First-principles data

Formula, Symmetry, Functional, Remark, Result
CuHg2GaSe4, I-42m, r2SCAN with spin–orbit coupling, "The undoped crystal's own electrons and holes change the coefficient by 10 μV/K or more up to 10¹⁹ per cm³ at 300 K, up to 10²⁰ at 600 K and up to 10²⁰ at 900 K, and the second set's often at heavier doping and lower temperature too. Those values, of which some even have their sign reversed, hang on the gap, and on giving electrons and holes the same relaxation time. r2SCAN can close a real gap", "σa/τ (undoped, 300 K) 0.76 ×10¹⁸ per Ω m s; σa/τ (undoped, 600 K) 2.0 ×10¹⁸ per Ω m s; σa/τ (undoped, 900 K) 3.7 ×10¹⁸ per Ω m s; intrinsic electrical conductivity in the c direction divided by the relaxation time at room temperature 0.48 ×10¹⁸ per Ω m s; intrinsic electrical conductivity in the c direction divided by the relaxation time at 600 K 1.5 ×10¹⁸ per Ω m s; intrinsic electrical conductivity in the c direction divided by the relaxation time at 900 K 3.0 ×10¹⁸ per Ω m s"
SnHgAg₂Te₂S₂, #42, r2SCAN with spin–orbit coupling, "The undoped crystal's own electrons and holes change the coefficient by 10 μV/K or more up to 10¹⁹ per cm³ at 300 K, up to 10²⁰ at 600 K and up to 10²⁰ at 900 K, and the second set's often at heavier doping and lower temperature too. Those values, of which some even have their sign reversed, hang on the overlap, and on giving electrons and holes the same relaxation time. r2SCAN can close a real gap. HSE06 gives these bands a gap of 0.29 eV", intrinsic electrical conductivity in the c direction divided by the relaxation time at room temperature 0.70 ×10¹⁸ per Ω m s; intrinsic electrical conductivity in the c direction divided by the relaxation time at 600 K 2.1 ×10¹⁸ per Ω m s; intrinsic electrical conductivity in the c direction divided by the relaxation time at 900 K 4.1 ×10¹⁸ per Ω m s
antiperovskite AuRb₃O, #221, HSE06 with spin–orbit coupling, -, electrical conductivity per relaxation time σ/τ of the undoped material at 600 K 0.0024 ×10¹⁸ per Ω m s; electrical conductivity per relaxation time σ/τ of the undoped material at 900 K 0.090 ×10¹⁸ per Ω m s
SnHgS, #63, HSE06 with spin–orbit coupling, -, "σa/τ (undoped, 300 K) 30 ×10¹⁸ per Ω m s; σa/τ (undoped, 600 K) 32 ×10¹⁸ per Ω m s; σa/τ (undoped, 900 K) 35 ×10¹⁸ per Ω m s; undoped conductivity σ along lattice vector b divided by scattering time τ at room temperature 23 ×10¹⁸ per Ω m s; undoped conductivity σ along lattice vector b divided by scattering time τ at 600 K 25 ×10¹⁸ per Ω m s; undoped conductivity σ along lattice vector b divided by scattering time τ at 900 K 29 ×10¹⁸ per Ω m s"
TaN, #109, r2SCAN with spin–orbit coupling, "The undoped crystal's own electrons and holes change the coefficient by 10 μV/K or more up to 10¹⁸ per cm³ at 600 K and up to 10¹⁹ at 900 K, and the second set's often at heavier doping and lower temperature too. Those values hang on the gap, and on giving electrons and holes the same relaxation time. r2SCAN usually makes a gap too narrow. HSE06 gives these bands a gap of 0.75 eV", "σa/τ (undoped, 300 K) 0.00011 ×10¹⁸ per Ω m s; σa/τ (undoped, 600 K) 0.053 ×10¹⁸ per Ω m s; σa/τ (undoped, 900 K) 0.55 ×10¹⁸ per Ω m s; intrinsic electrical conductivity in the c direction divided by the relaxation time at room temperature 6.7e-05 ×10¹⁸ per Ω m s; intrinsic electrical conductivity in the c direction divided by the relaxation time at 600 K 0.031 ×10¹⁸ per Ω m s; intrinsic electrical conductivity in the c direction divided by the relaxation time at 900 K 0.32 ×10¹⁸ per Ω m s"
inverse perovskite InSc₃C, -, HSE06 with spin–orbit coupling, -, electrical conductivity per relaxation time σ/τ of the undoped material at room temperature 14 ×10¹⁸ per Ω m s; electrical conductivity per relaxation time σ/τ of the undoped material at 600 K 16 ×10¹⁸ per Ω m s; electrical conductivity per relaxation time σ/τ of the undoped material at 900 K 19 ×10¹⁸ per Ω m s
SnCaSeS, #25, r2SCAN with spin–orbit coupling, "The undoped crystal's own electrons and holes change the coefficient by 10 μV/K or more up to 10¹⁸ per cm³ at 300 K, up to 10¹⁹ at 600 K and up to 10¹⁹ at 900 K, and the second set's often at heavier doping and lower temperature too. Those values hang on the gap, and on giving electrons and holes the same relaxation time. r2SCAN usually makes a gap too narrow. HSE06 gives these bands a gap of 0.13 eV", intrinsic electrical conductivity in the c direction divided by the relaxation time at room temperature 0.42 ×10¹⁸ per Ω m s; intrinsic electrical conductivity in the c direction divided by the relaxation time at 600 K 1.3 ×10¹⁸ per Ω m s; intrinsic electrical conductivity in the c direction divided by the relaxation time at 900 K 2.7 ×10¹⁸ per Ω m s
ZnSrSi, #194, r2SCAN with spin–orbit coupling, "The undoped crystal's own electrons and holes change the coefficient by 10 μV/K or more up to 10²⁰ per cm³ at 300 K, up to 10²⁰ at 600 K and up to 10²¹ at 900 K, and the second set's often at heavier doping and lower temperature too. Those values, of which some even have their sign reversed, hang on the overlap, and on giving electrons and holes the same relaxation time. r2SCAN can close a real gap. HSE06 gives these bands no gap", "σa/τ (undoped, 300 K) 87 ×10¹⁸ per Ω m s; σa/τ (undoped, 600 K) 89 ×10¹⁸ per Ω m s; σa/τ (undoped, 900 K) 94 ×10¹⁸ per Ω m s; intrinsic electrical conductivity in the c direction divided by the relaxation time at room temperature 17 ×10¹⁸ per Ω m s; intrinsic electrical conductivity in the c direction divided by the relaxation time at 600 K 19 ×10¹⁸ per Ω m s; intrinsic electrical conductivity in the c direction divided by the relaxation time at 900 K 21 ×10¹⁸ per Ω m s"
Bi₂Se₂S, #160, HSE06 with spin–orbit coupling, -, "σa/τ (undoped, 300 K) 0.00083 ×10¹⁸ per Ω m s; σa/τ (undoped, 600 K) 0.12 ×10¹⁸ per Ω m s; σa/τ (undoped, 900 K) 0.84 ×10¹⁸ per Ω m s; intrinsic electrical conductivity in the c direction divided by the relaxation time at room temperature 0.00023 ×10¹⁸ per Ω m s; intrinsic electrical conductivity in the c direction divided by the relaxation time at 600 K 0.027 ×10¹⁸ per Ω m s; intrinsic electrical conductivity in the c direction divided by the relaxation time at 900 K 0.18 ×10¹⁸ per Ω m s"
AuRbBr₃, #12, r2SCAN with spin–orbit coupling, "The undoped crystal's own electrons and holes change the coefficient by 10 μV/K or more up to 10¹⁹ per cm³ at 600 K and up to 10²⁰ at 900 K, and the second set's often at heavier doping and lower temperature too. Those values, of which some even have their sign reversed, hang on the gap, and on giving electrons and holes the same relaxation time. r2SCAN usually makes a gap too narrow. HSE06 gives these bands a gap of 0.76 eV", "σ/τ in the direction of maximum conductivity at zero doping and T = 300 K 0.0043 ×10¹⁸ per Ω m s; σ/τ in the direction of maximum conductivity at zero doping and T = 600 K 0.51 ×10¹⁸ per Ω m s; σ/τ in the direction of maximum conductivity at zero doping and T = 900 K 3.0 ×10¹⁸ per Ω m s; σ/τ (no doping, second principal direction, T = 300 K) 0.0029 ×10¹⁸ per Ω m s; σ/τ (no doping, second principal direction, T = 600 K) 0.30 ×10¹⁸ per Ω m s; σ/τ (no doping, second principal direction, T = 900 K) 1.7 ×10¹⁸ per Ω m s"
Cu₂Ba₃K₂Sb₂S₁₀, #12, r2SCAN with spin–orbit coupling, "The undoped crystal's own electrons and holes change the coefficient by 10 μV/K or more up to 10¹⁸ per cm³ at 900 K, and the second set's often at heavier doping and lower temperature too. Those values hang on the gap, and on giving electrons and holes the same relaxation time. r2SCAN usually makes a gap too narrow. HSE06 gives these bands a gap of 2.23 eV", "σ/τ in the direction of maximum conductivity at zero doping and T = 900 K 0.0025 ×10¹⁸ per Ω m s; σ/τ (no doping, second principal direction, T = 900 K) 0.00083 ×10¹⁸ per Ω m s; smallest eigenvalue of the σ/τ tensor at zero doping and 900 K 0.00067 ×10¹⁸ per Ω m s"
Ag₃CsS₂, #12, r2SCAN with spin–orbit coupling, "The undoped crystal's own electrons and holes change the coefficient by 10 μV/K or more up to 10¹⁸ per cm³ at 600 K and up to 10¹⁹ at 900 K, and the second set's often at heavier doping and lower temperature too. Those values, of which some even have their sign reversed, hang on the gap, and on giving electrons and holes the same relaxation time. r2SCAN usually makes a gap too narrow. HSE06 gives these bands a gap of 1.31 eV", electrical conductivity per relaxation time σ/τ of the undoped material at 600 K 0.0050 ×10¹⁸ per Ω m s; electrical conductivity per relaxation time σ/τ of the undoped material at 900 K 0.090 ×10¹⁸ per Ω m s
orthorhombic PbCaO₃, -, HSE06 with spin–orbit coupling, -, electrical conductivity per relaxation time σ/τ of the undoped material at 900 K 0.00020 ×10¹⁸ per Ω m s
defect chalcopyrite ZnGa2Te4, I-4, HSE06 with spin–orbit coupling, -, electrical conductivity per relaxation time σ/τ of the undoped material at 900 K 0.00046 ×10¹⁸ per Ω m s
CdAlBiTe, R3m, r2SCAN with spin–orbit coupling, "The undoped crystal's own electrons and holes change the coefficient by 10 μV/K or more up to 10¹⁸ per cm³ at 300 K, up to 10¹⁹ at 600 K and up to 10¹⁹ at 900 K, and the second set's often at heavier doping and lower temperature too. Those values, of which some even have their sign reversed, hang on the gap, and on giving electrons and holes the same relaxation time. r2SCAN can close a real gap. HSE06 gives these bands a gap of 0.08 eV", electrical conductivity per relaxation time σ/τ of the undoped material at room temperature 0.32 ×10¹⁸ per Ω m s; electrical conductivity per relaxation time σ/τ of the undoped material at 600 K 0.84 ×10¹⁸ per Ω m s; electrical conductivity per relaxation time σ/τ of the undoped material at 900 K 1.5 ×10¹⁸ per Ω m s
Zr₂N₂Se, #194, r2SCAN with spin–orbit coupling, "The undoped crystal's own electrons and holes change the coefficient by 10 μV/K or more up to 10¹⁸ per cm³ at 600 K and up to 10¹⁹ at 900 K, and the second set's often at heavier doping and lower temperature too. Those values hang on the gap, and on giving electrons and holes the same relaxation time. r2SCAN usually makes a gap too narrow. HSE06 gives these bands a gap of 1.13 eV", electrical conductivity per relaxation time σ/τ of the undoped material at room temperature 4.4e-06 ×10¹⁸ per Ω m s; electrical conductivity per relaxation time σ/τ of the undoped material at 600 K 0.0076 ×10¹⁸ per Ω m s; electrical conductivity per relaxation time σ/τ of the undoped material at 900 K 0.12 ×10¹⁸ per Ω m s